PET-OMat-S (machine-learned potential) gives orthorhombic tridymite (SiO$_{2}$) in C222$_{1}$ (ε_[100] = +1%, uniaxial) a total energy per atom referenced to zero strain of 0.324 meV atom⁻¹ and a uniaxial stress (+ tensile, − compressive) of 0.665 GPa.

CHGNet 0.3.0 (machine-learned potential) predicts that Co7Ni2Cu in P3m1 (-1.2% uniaxial strain along [0001]) has a total energy per atom referenced to zero strain of 0.908 meV atom⁻¹ and a uniaxial stress (+ tensile, − compressive) of -2.207 GPa.

r2SCAN meta-GGA predicts that sodium bismuth sulfide (NaBiS$_{2}$) in I4$_{1}$/amd (ε_[110] = +1%, uniaxial) has a total energy per atom referenced to zero strain of 0.504 meV atom⁻¹ and a uniaxial stress (+ tensile, − compressive) of 0.747 GPa.

SevenNet-0 (machine-learned potential) predicts that Ta$_{4}$IrCu$_{3}$ intermetallic in Pmmm (+2.25% uniaxial deformation along [010], cell otherwise fixed) has a total energy per atom referenced to zero strain of 4.472 meV atom⁻¹ and a uniaxial stress (+ tensile, − compressive) of 4.132 GPa.

PET-OMat-S (machine-learned potential) gives TiSi$_{4}$C$_{5}$ in R3m (ε_[1$\bar{1}$00] = -1%, uniaxial) a total energy per atom referenced to zero strain of 1.363 meV atom⁻¹ and a uniaxial stress (+ tensile, − compressive) of -3.888 GPa.

DFT (PBEsol) gives BaGe$_{2}$As$_{2}$ in P4$_{2}$mc (shear strain of +3% between the [001] and [100] directions) a total energy per atom referenced to zero strain of 2.284 meV atom⁻¹ and a shear stress of 0.927 GPa.

rigid-ion Morse (force field) predicts that tialite (Al$_{2}$TiO$_{5}$) (under biaxial strain of -2.4% in the (001) plane) (remark: doubtful: it relaxed to a cell whose proportions differ from the given one's by over 8%) has a total energy per atom referenced to zero strain of 15.62 meV atom⁻¹ and a mean biaxial stress (tension positive) of -10.48 GPa.

SevenNet-0 (machine-learned potential) gives LuGaB2O6 in R-3 (+3% biaxial strain in the (0001) plane, other dimensions held) a total energy per atom referenced to zero strain of 23.17 meV atom⁻¹ and a mean biaxial stress (tension positive) of 11.56 GPa.

EAM (force field) gives Zr8Cu2FeNi in P422 (+1.8% shear strain between [001] and [110]) a total energy per atom referenced to zero strain of 0.941 meV atom⁻¹ and a shear stress of 0.925 GPa.

DFT (PBEsol) gives Ta$_{3}$W$_{2}$Mo intermetallic in Cmmm (under biaxial strain of -0.5% in the (100) plane) (remark: doubtful) a total energy per atom referenced to zero strain of 0.714 meV atom⁻¹.

MACE-MPA-0 (machine-learned potential) gives vanadium sulfide (V$_{5}$S$_{8}$) in C2/m (under biaxial strain of +1% in the (100) plane) a total energy per atom referenced to zero strain of 1.427 meV atom⁻¹ and a mean biaxial stress (tension positive) of 1.362 GPa.

MACE-MPA-0 (machine-learned potential) predicts that Ca$_{2}$Co$_{2}$SiN in Immm (under biaxial strain of -1.5% in the (010) plane) has a total energy per atom referenced to zero strain of 3.220 meV atom⁻¹ and a mean biaxial stress (tension positive) of -2.172 GPa.

PET-OMat-S+D3(BJ) (machine-learned potential) predicts that C$_{4}$H$_{10}$N$_{2}$S$_{4}$ in P2$_{1}$/c (shear strain of +3% between the [010] and [001] directions) has a total energy per atom referenced to zero strain of 0.714 meV atom⁻¹ and a shear stress of 0.614 GPa.

rev-vdW-DF2 gives ordered In$_{0.875}$Ga$_{0.125}$Se$_{0.5}$S$_{0.5}$ in P3m1 (+3% biaxial strain in (0001), no Poisson relaxation) a total energy per atom referenced to zero strain of 12.50 meV atom⁻¹ and a mean biaxial stress (tension positive) of 2.316 GPa.

PET-OMat-S (machine-learned potential) gives La7YO12 in Pm (-1.6% biaxial strain in the (001) plane) a total energy per atom referenced to zero strain of 4.850 meV atom⁻¹ and a mean biaxial stress (tension positive) of -3.151 GPa.

MEAM (force field) predicts that VCo3 in P63/mmc (-1.5% biaxial strain in the (0001) plane) has a total energy per atom referenced to zero strain of 4.932 meV atom⁻¹ and a mean biaxial stress (tension positive) of -4.880 GPa.

SevenNet-l3i5 (machine-learned potential) gives Ge3Sn2SeTe4 in Imm2 (+1% biaxial strain in the (001) plane) a total energy per atom referenced to zero strain of 1.457 meV atom⁻¹ and a mean biaxial stress (tension positive) of 0.791 GPa.

Stillinger-Weber (force field) gives 6H-ZnS in P6$_{3}$mc (ε_[11$\bar{2}$0] = +1.5%, uniaxial) a total energy per atom referenced to zero strain of 0.805 meV atom⁻¹ and a uniaxial stress (+ tensile, − compressive) of 0.912 GPa.

SevenNet-0 (machine-learned potential) gives Y6As5S in C2/m (+2% biaxial strain in the (001) plane) a total energy per atom referenced to zero strain of 6.681 meV atom⁻¹ and a mean biaxial stress (tension positive) of 2.150 GPa.

BEEF-vdW predicts that zirconium indium nitride (Zr$_{3}$InN) in Pm$\bar{3}$m (ε_[001] = -3%, uniaxial) (remark: doubtful) has a total energy per atom referenced to zero strain of -0.496 meV atom⁻¹.

MACE-MPA-0 (machine-learned potential) predicts that TiNbMo$_{5}$ intermetallic in Fmm2 (ε_[010] = -0.5%, uniaxial) has a total energy per atom referenced to zero strain of 0.266 meV atom⁻¹ and a uniaxial stress (+ tensile, − compressive) of -1.052 GPa.

PET-OMat-S (machine-learned potential) predicts that zirconium cobalt germanide (ZrCo$_{2}$Ge$_{3}$) in I4/mmm (under biaxial strain of -2% in the (001) plane) has a total energy per atom referenced to zero strain of 7.952 meV atom⁻¹ and a mean biaxial stress (tension positive) of -4.284 GPa.

r2SCAN+D3(BJ) gives BiN$_{2}$F$_{5}$ in Immm (under biaxial strain of +3% in the (100) plane) a total energy per atom referenced to zero strain of -0.632 meV atom⁻¹ and a mean biaxial stress (tension positive) of 0.515 GPa.

PET-OMat-S (machine-learned potential) predicts that Hf$_{4}$AgIn$_{3}$ intermetallic in I4/mmm (under biaxial strain of +3% in the (100) plane) has a total energy per atom referenced to zero strain of 11.32 meV atom⁻¹ and a mean biaxial stress (tension positive) of 2.684 GPa.

r2SCAN meta-GGA predicts that Ni3Ti-type TiPt$_{3}$ (under biaxial strain of +1% in the (0001) plane) has a total energy per atom referenced to zero strain of 3.923 meV atom⁻¹ and a mean biaxial stress (tension positive) of 4.418 GPa.

BEEF-vdW gives GeSi5 in P2/c (+3% biaxial strain in the (001) plane) a total energy per atom referenced to zero strain of 17.93 meV atom⁻¹ and a mean biaxial stress (tension positive) of 4.438 GPa.

GAM predicts that TiNi$_{5}$Cu$_{2}$ intermetallic in I4/mmm (under biaxial strain of +1.6% in the (001) plane) has a total energy per atom referenced to zero strain of 1.361 meV atom⁻¹ and a mean biaxial stress (tension positive) of 1.683 GPa.

PET-MAD-S 1.6 (machine-learned potential) gives W3MoO12 in Pmmm (-0.8% biaxial strain in the (010) plane) a total energy per atom referenced to zero strain of 2.302 meV atom⁻¹ and a mean biaxial stress (tension positive) of -3.366 GPa.

DFT (PBEsol) predicts that lead cadmium telluride (Pb$_{4}$CdTe$_{5}$) in I4/mmm (under biaxial strain of +2% in the (001) plane) has a total energy per atom referenced to zero strain of 8.866 meV atom⁻¹ and a mean biaxial stress (tension positive) of 2.120 GPa.

r2SCAN meta-GGA predicts that Ge$_{5}$C$_{7}$ in Cm (under biaxial strain of -2.4% in the (001) plane) (remark: doubtful) has a total energy per atom referenced to zero strain of 14.61 meV atom⁻¹.

MACE-MPA-0+D3(BJ) (machine-learned potential) gives lanthanum yttrium scandium oxide (La$_{2}$YScO$_{6}$) in P2$_{1}$/c (+1.6% biaxial strain in (001), no Poisson relaxation) a total energy per atom referenced to zero strain of 8.099 meV atom⁻¹ and a mean biaxial stress (tension positive) of 5.477 GPa.

PBEsol+D3(BJ) predicts that α-PbO2-type GeO$_{2}$ (under biaxial strain of -3% in the (010) plane) has a total energy per atom referenced to zero strain of 25.34 meV atom⁻¹ and a mean biaxial stress (tension positive) of -14.89 GPa.